## Sn2GeSiO8 in #2
PBEsol results
density: 6.266 g/cm³
mean distance to the nearest neighbour: 1.858 Å
lattice constant a: 4.597 Å
lattice constant b: 5.374 Å
lattice constant c: 5.386 Å
mean distance from Ge to its 6 nearest neighbours: 1.916 Å